Calculated properties

Task: estimate the optB88-vdW//rev-vdW-DF2 result for the reaction IrCl(CO)3* + Al* → Ir(CO)3* + AlCl* on Al/Ir-terminated IrAl(110) precovered with 3.9 Al per nm² (1.02 nm² surface supercell) (remark: the same calculation in rev-vdW-DF2 missed its lab check on clean surfaces' barriers; an adsorbed state may be short-lived; it may split as it lands; only an estimate, as no saddle converged; the top lies below the separated reactants or products).
Answer: activation barrier from the separately adsorbed reactants -0.16 eV

Q: What does r2SCAN + one-dimensional multiphonon theory with HSE06 coupling give for the C_Si–Vac_O center in alpha-quartz silicon dioxide (overall spin moment 0 μB when the defect charge is 0, 1 μB when it is -1, metastable arrangement when it is 0) (remark: it has rearranged away from the named sites; such values missed their lab check badly, and real capture can be far faster)?
A: The direct multiphonon capture cross-section at 300 K (electron capture at charge 0) is 5.1e-18 cm².